Calculated properties

r2SCAN predicts that brittle cleavage along a (100) sheet of Ge solutes occupying Cu lattice sites in Cu (space group Fm-3m, No. 225) (3.92 Ge atoms/nm² (1 per 4 primitive in-plane cells), charge-neutral supercell, cleavage plane between atomic layers 1.79 Å apart, Ge in the crystal prior to cleavage) (remark: estimated from the stress that remains) has an expansion perpendicular to the sheet of 0.11 Å.